[PBEsol, harmonic] Pd3Sb (space group Fm-3m): PBEsol frequency of the lowest zone-center optical mode (imaginary given as negative) = 131 1/cm, ω_max(Γ) (PBEsol, no NAC) = 186 1/cm, lowest phonon frequency at cell-doubling q-points (PBEsol, negative if imaginary) = -49 1/cm, GGA-PBEsol frequency of the leading phonon instability (negative, 0 if absent) = -49 1/cm, upper edge of the PBEsol phonon spectrum = 197 1/cm
[r²SCAN] MnNiP (space group P-62m): √⟨v_F²⟩ = 2.50 10⁵ m/s